DFT results

Formula & Case & Functional & Remark & Energy barrier for polarization reversal [meV per formula unit] & ΔE(reversed − initial), same dopant site occupancy [meV per formula unit] & Half of the polarisation reversal 2P_s along the c-axis [μC/cm²] \\
\hline
polar orthorhombic (Pca21) ZrO2 with Y on 12.5% of the cation sites and Mo on 6.25% of the cation sites & stress-free, one quasi-random Zr26Y4Mo2O64 cell, uniform polarization reversal with oxygen crossing the cation planes, through Pbcm & DFT (PBEsol) & not checked against measurements & 153.0 & 3.0 & 70.8 \\